PET-OMAD-S (machine-learned potential) predicts that MoAl5 (Amm2) has a lowest optical phonon at the zone centre (negative if imaginary) of 128.9 cm⁻¹.